{"formula": "Zr5SSe9", "sg": "P3m1", "case": "at 4.5 GPa", "xc": "TASK", "calculated minimum vertical band gap [eV]": 1.242}
{"formula": "C5As4", "sg": "R3c", "case": "at 2 GPa", "xc": "r2SCAN+rVV10", "volumetric mass density [g/cm³]": 4.965, "mean distance to the closest neighbouring atom [Å]": 1.659, "shortest As nearest-neighbour distance [Å]": 1.790, "longest center-to-vertex distance in the As coordination polyhedron [Å]": 1.866, "ΔV/V0 [%]": -39.65}
{"formula": "trigonal PtS₆SnTi", "sg": "#156", "xc": "r2SCAN+rVV10", "heat of formation [eV atom⁻¹]": -0.87}
{"formula": "triclinic CCdZnZr₄", "sg": "#2", "xc": "MACE-MPA-0 (machine-learned potential)", "bulk modulus K [GPa]": 96}
{"formula": "Sr2Pb2Mg2P2BiSb", "sg": "Cm", "xc": "PET-MAD-S 1.6 (machine-learned potential)", "remark": "without LO-TO splitting", "maximum zone-center phonon frequency (no LO-TO splitting) [cm⁻¹]": 275}
{"formula": "monoclinic AuCoInSb", "sg": "#10", "case": "Pm configuration, 67% heteroatomic pairs", "xc": "DFT (PBEsol)", "V/N [A^3/atom]": 19.3}
{"formula": "tetragonal AgAuS₄SiZn", "sg": "#82", "case": "biaxial ε∥ = +1%, (001) plane", "xc": "HSE06 hybrid DFT", "calculated minimum vertical band gap [eV]": 1.943, "E(ε) − E(0) [meV atom⁻¹]": 0.874, "mean in-plane stress σ∥ (positive = tensile) [GPa]": 0.724}
{"formula": "MgHg3Te4", "sg": "P-43m", "xc": "r2SCAN0", "calculated band gap Eg [eV]": 1.52}